Calculated properties

When Zr-site Mn (Mn_Zr) in m-ZrO₂ (charge +1, spin 2, about C1 symmetry, nucleus: Zr with 7 O at 2.04 to 2.28 Å, 3.14 Å from the atom with the most spin) is calculated with r²SCAN on HSE06 geometries (remark: hardly checked against measurements for such a metal; the isotropic part is numerically unsure by about 3 MHz; the isotropic part lacks core polarization; in a test radical the isotropic part was over 25% off the all-electron value), the isotropic ⁹¹Zr hyperfine coupling a is -3.17 MHz.